DFT results

Q: What does r2SCAN+rVV10 give for one H2O molecule on free-standing monolayer h-BN with a ten-atom hole (two fused rings) whose 8 rim atoms each carry one H (transition state for passage through the defect, whose two faces differ after relaxation, one taken as the upper) (remark: the molecule can also react with the sheet; within the noise)?
A: The imaginary wavenumber along the reaction path (frozen sheet) is 98 cm^-1.

Q: What does r2SCAN+rVV10 give for a free-standing graphene sheet with a six-atom vacancy (one ring), N substituted at its 6 edge sites and one HF molecule on top (at the transition state for permeation) (remark: within the noise)?
A: The imaginary wavenumber along the reaction path (frozen sheet) is 97 cm^-1.